DFT results

ordered GeSe₀.₅Te₀.₅, 2D sheet, +3% uniaxial strain along the shortest lattice vector | HSE12s (remark: doubtful) | ionization potential 4.50 eV
ZnGa₂S₂TeSe in #1 | r2SCAN meta-GGA | calculated smallest direct gap 1.993 eV
Pb₃HgSSe₃ in #8 | HSE06 hybrid DFT | calculated smallest direct gap 1.233 eV | shear modulus (Hill average) 15.55 GPa | Young's modulus (Hill average) 38.31 GPa | Poisson's ratio (Hill average) 0.232 | longitudinal speed of sound in a polycrystal 2.411 km/s | transverse speed of sound in a polycrystal 1.424 km/s
D022 NbAl₃, ε_biax = -1% in the (110) plane | HSE06 hybrid DFT | volume 15.5 Å³ per atom